compound  symmetry  system  observed  method  result
tetragonal SrSnO3  I4/mcm  -  -  r2SCANh  high-frequency dielectric constant 3.77; lowest optical phonon frequency ω_opt(Γ) -70 cm⁻¹; wavenumber of the highest vibrational mode at the Brillouin zone center with TO–LO splitting 793 cm⁻¹
Mn2LuO5  Pbam  -  -  DFT (r2SCAN)  phonon mean-free-path at a normalised accumulated thermal conductivity of 0.5 at room temperature (Peierls–Boltzmann equation, r²SCAN) 74.5 nm; 4ph scattering rate Γ_4ph normalised by the total rate for heat-carrying modes at room temperature (BTE with r2SCAN force constants) 4.2 %
AlZnAsS  R3m  -  -  r2SCAN+rVV10  ΔE_f -0.79 eV atom⁻¹
wurtzite GaN  P63mc  -  -  r2SCAN+rVV10, for one domain at 0 K  magnitude of the longitudinal piezoelectric coefficient d_33 along c 2.7 pC/N
Zn2TeS  I-42d  -  ZnS0.5Te0.5 (alloy): band gap 2.36 eV  HSEsol  calculated bandgap 2.48 eV
tristrontium aluminate  R-3m  -  -  TASK  calculated energy difference ΔE_g between the smallest direct and fundamental band gaps in TASK 0.02 eV
potassium heptafluoroprotactinate(V)  C2/c  (11-1) facet  -  DFT (r2SCAN)  surface formation energy 0.26 J m⁻²
Sn5Cu6  C2/c  (11-1) facet  -  DFT (r2SCAN)  work function Φ 4.39 eV